crystal, system, method, remark, nearest-neighbour distance of O [Å], N_c of O
one oxygen atom introduced into the amorphous Ni55W45 structure, "averaged over amorphous models, bottleneck saddle of the minimum-barrier percolation path", DFT-r2SCAN, a learned potential made the glass, 1.90, 5